Calculated properties

Si4O5N2 (amorphous), reaction Si-N + HBr → Si-Br + H-N of one molecule with one Si-N bond, cleavage of one typical 1.73 Å bond between the attacked Si (bonded to 3 O, 1 N) and N (bonded to 3 Si, at 111° and 117° to the cleaved bond) by transition-state theory on r²SCAN+rVV10 (remark: not checked against measurements; a learned potential made the glass; the highest of 2 saddles; the attacked bond doesn't fully break; no tunnelling or back reaction) => log10 of the pre-exponential factor in s⁻¹ at 900 °C, including the zero-point contribution 12.2